Simulation summary

| crystal | case | theory | result |
|---|---|---|---|
| beryllium and zirconium co-doped AlN, rocksalt phase, at 12.5% and 12.5% of the cation sites, respectively | stress-free, Al36Be6Zr6N48 SQS supercell, one configuration | r²SCAN+rVV10 | mean Bader charge on Al atoms 2.54 e; mean Bader charge on Zr atoms 2.38 e; mean Bader charge on Be atoms 1.74 e; mean Bader charge on N atoms -2.42 e |
| zinc blende AlN with Li on 12.5% of the cation sites and V on 12.5% of the cation sites | stress-free, one quasi-random Al36Li6V6N48 cell | r²SCAN+rVV10 | mean Bader charge on Al atoms 2.49 e; mean Bader charge on V atoms 1.98 e; mean Bader charge on Li atoms 0.87 e; mean Bader charge on N atoms -2.22 e |
| P42/nmc tetragonal ZrO2:(Al,Cl), Al on 6.25% of cation sites, Cl on 3.12% of anion sites | stress-free, Zr30Al2O62Cl2 SQS supercell, one configuration | r²SCAN+rVV10 | mean Bader charge on Al atoms 2.57 e; mean Bader charge on Zr atoms 2.69 e; mean Bader charge on O atoms -1.36 e; mean Bader charge on Cl atoms -0.75 e |
| strontium and silicon co-doped AlN, rocksalt phase, at 8.33% and 8.33% of the cation sites, respectively | stress-free, Al40Sr4Si4N48 SQS supercell, one configuration | r²SCAN+rVV10 | mean Bader charge on Al atoms 2.52 e; mean Bader charge on Si atoms 3.11 e; mean Bader charge on Sr atoms 1.39 e; mean Bader charge on N atoms -2.48 e |